First-principles data

crystal, symmetry, case, theory, remark, result
ScRhCoIn, F-43m, "neutral Co vacancy, 32-atom cell", DFT-HSE06, -, density of states within about 0.4 eV of the Fermi energy 0.263 states/eV per atom
TaNiGa, "P6̄2m, no. 189", "(101̄0) slab, 21.7 Å thin film", r2SCAN+rVV10, -, density of states within about 0.2 eV of the Fermi energy 0.572 states/eV per atom
In2SnMoO8, Cmmm, "(100) surface, 10.0 Å film", DFT-r2SCAN, -, work function Φ 7.56 eV
Na₂CrF₄, "P2₁/c, no. 14", "point defect Br(F) (3-fold site), 1/16 substitution", N12, -, calculated largest spacing between adjacent energy levels near the Fermi level 0.558 eV; calculated HOMO-LUMO gap 0.558 eV
Nb₄B₂SnS, "P6̄m2, no. 187", "(112̄0) slab, 4.9 Å thin film", DFT-PBEsol, -, density of states within about 0.2 eV of the Fermi energy 0.756 states/eV per atom
ScGeTe₃, -, "point defect I(Te) (next to 3 Ge and 3 Sc) in a sheet, 1/12 substitution", N12, doubtful: it includes the strain energy of another functional's geometry, substitutional energy -0.47 eV
ordered Cd₀.₅Hg₀.₅S₀.₂₅Te₀.₇₅, "R3m, no. 160", "(112̄0) slab, 11.2 Å thin film", DFT-HSE06, -, ionization potential 5.66 eV
Ta₂CuAl₅, "P4/mmm, no. 123", "point defect V(Ta)⁰ (next to 12 Al), 32-atom cell, chemical potentials of the pure elements", r2SCAN+SOC, -, formation enthalpy 1.17 eV
Y₂Ir₄RhB₄, "Fmmm, no. 69", "point defect Pd(Ir) (site 1 of 2), 1/12 substitution", DFT-r2SCAN, -, substitutional energy 0.86 eV
ordered Zr₀.₅Ti₀.₅Se₂, "P2/m, no. 10", "point defect Rh(Ti), dopant: Rh, 12.5%", HSE06+D3(BJ), -, density of states within about 0.4 eV of the Fermi energy 0.114 states/eV per atom
delafossite silver aluminum oxide, "R3̄m, no. 166", "point defect Ge(Ag), dopant: Ge, 25%", DFT-r2SCAN, -, a-axis length 2.857 Å; unit-cell edge length c 18.53 Å; average bond length at the dopant site (2 nearest neighbors) 2.132 Å; change in average atomic volume -0.749 %
Ba₂Pd₃AgSb₄, "P4̄m2, no. 115", "point defect Agᵢ⁰, 30-atom cell, chemical potentials of the pure elements", DFT-r2SCAN, -, formation enthalpy 1.44 eV
Sc₆In₂O, "Fm3̄m, no. 225", "point defect Si(In), 1/8 substitution", DFT-r2SCAN, -, density of states within about 0.4 eV of the Fermi energy 1.012 states/eV per atom
Ti4CuZn, P4/mmm, "(110) surface, 10.3 Å film", DFT (LDA), doubtful: it includes the strain energy of another functional's geometry, specific surface energy 2.21 J/m²
As₂Te₅, "C2/m, no. 12", "point defect V(Te)⁰ (2-fold site), periodic cell with 35 atoms", MS-B86bl, -, density of states within about 0.4 eV of the Fermi energy 0.255 states/eV per atom
SrCdAsI, R-3m, -, PET-OMat-S+D3(BJ) (machine-learned potential), -, volume per atom 31.9 Å³ per atom
Ag₈Cu, "P1̄, no. 2", -, EAM (force field), without LO-TO splitting, highest phonon wavenumber at q = 0 (without LO–TO splitting) 165 cm⁻¹
CuGeSiP₃, "Cm, no. 8", "(010) slab, 3.7 Å thin film", DFT-r2SCAN, -, calculated lowest direct bandgap 1.155 eV
Ga₃N₂P, "Cm, no. 8", "point defect C(N) (site 3 of 4), 1/12 substitution", DFT-PBEsol, -, calculated HOMO-LUMO gap 0.000 eV
BaSrSbI, "R3m, no. 160", "(112̄0) slab, 4.9 Å thin film", MS1, -, ionization potential 3.61 eV
Ta5AlSi2, I4/mcm, "neutral H interstitial, 32-atom cell, from the pure elements", MS-PBEl, doubtful: it includes the strain energy of another functional's geometry, formation enthalpy -0.37 eV
ZnRu₁₅Si₁₆, "Fm3̄m, no. 225", -, DFT-HSE06, -, density of states within about 0.4 eV of the Fermi energy 0.162 states/eV per atom
CaZnIn₄, -, "(110)-oriented film, roughly 13 angstroms thick, using the ordered phase's crystallographic axes, outermost calcium atoms replaced by magnesium", DFT (LDA), -, density of states within about 0.2 eV of the Fermi energy 0.365 states/eV per atom
PtPd2Ag6, C2/m, "(100) surface, 8.4 Å film", DFT-r2SCAN, -, specific surface energy 1.31 J/m²
Co5Ga4Ge, P4/mmm, "(110) surface, 8.0 Å film", DFT-HSE06, doubtful, work function Φ 4.21 eV
Cu3Au-type MnNi₃, -, "point defect Re(Ni), 1/24 substitution", mBEEF, doubtful, density of states within about 0.4 eV of the Fermi energy 0.607 states/eV per atom; spin polarisation near the Fermi level -19.00 %; net magnetic moment of the simulation cell (spin only) 41.37 μB; highest spin magnetic moment among all atomic sites 3.623 μB
In₂Ga₃Al₂P₇, "R3m, no. 160", "point defect Ge(Al) (site 1 of 2), dopant: Ge, 16.7%", DFT-HSE06, doubtful, calculated largest spacing between adjacent energy levels near the Fermi level 0.795 eV; net magnetic moment of the simulation cell (spin only) 1 μB
L12 Pt₃In, "Pm3̄m, no. 221", "(111) slab, 6.9 Å thin film", DFT-HSE06, -, density of states within about 0.2 eV of the Fermi energy 0.463 states/eV per atom
AlIn3O4, Amm2, -, DFT-HSE06, -, InO–AlO mixing energy (I4/mmm endmembers as reference) -14.76 meV per atom
ordered AlP₀.₄Sb₀.₆, "Imm2, no. 44", -, DFT-r2SCAN, -, volume per atom 25.5 Å³ per atom
TiAl₂, "P6₃/mmc, no. 194", "(101̄0) slab, 8.8 Å thin film", HSEsol, -, work function Φ 4.12 eV
La3ScNi8, Cm, "neutral La vacancy (next to 4 La and 12 Ni), 36-atom cell", DFT-HSE06, -, density of states within about 0.4 eV of the Fermi energy 0.440 states/eV per atom